Calculated properties

With r²SCAN, we obtain for ordered Sc2Te1.5Se1.5 in No. 5 a calculated band gap of 0.9 eV.
With GGA-PBEsol, we obtain for the BaCaCdAsBi(100) surface in No. 36 (6.8 Å thick film) a calculated band gap of 0.4 eV.
Calculations on Zr4In2N in I41/amd with r²SCAN+SOC yield a density of states within about 0.4 eV of the Fermi level of 0.575 states/eV per atom.
Calculations on a neutral N vacancy (V_N) in K2CuPbN6O12 in No. 69 (44-atom simulation cell) with GGA-PBEsol yield a density of states within about 0.4 eV of the Fermi level of 0.187 states/eV per atom, a spin polarisation near the Fermi level of -52.80 %, a net spin moment of the cell of 2.997 μB and a largest spin moment on one atom of 0.460 μB.
With optB88-vdW, we obtain for Cd substituting for Al (site 1 of 2) in In3AlO6 in R-3 (1 in 4) a calculated widest gap near the Fermi level of 1.255 eV and a calculated gap between filled and empty levels of 0.000 eV.
With vdW-DF3-opt2, we obtain for the CaAg2ZnF8(010) surface in No. 12 (10.3 Å thick film) (remark: doubtful: it includes the strain energy of another functional's geometry) a surface energy of 0.4 J/m2.
Calculations on the (010) surface of BaCaHgBi2 in Cmc21 (9.3 Å film) with HSE (remark: doubtful: it includes the strain energy of another functional's geometry) yield a surface energy of 0.4 J/m2.
Calculations on the Ti4IrRh(101) surface in No. 123 (5.8 Å thick film) with GGA-PBEsol yield a surface energy of 2.6 J/m2.
With GGA-PBEsol, we obtain for a neutral S vacancy (V_S) in a sheet of ruthenium monosulfide (Ru-rich environment, 36 atoms per supercell) a formation energy of 4.0 eV.
With vdW-DF-cx, we obtain for B1 indium nitride a calculated gap between filled and empty levels of 0.000 eV.
With r²SCAN, we obtain for a neutral Ti vacancy (V_Ti) (site 2 of 3) in LiTi3O6 in No. 146 (40-atom simulation cell) a net spin moment of the cell of 0.000 μB and a largest spin moment on one atom of 0.000 μB.
With HSEsol, we obtain for a (001) film of CaMgF4 (about 8 Å thick (on the ordered crystal's own axes), with Cl for the outermost F) a calculated smallest direct gap of 6.503 eV.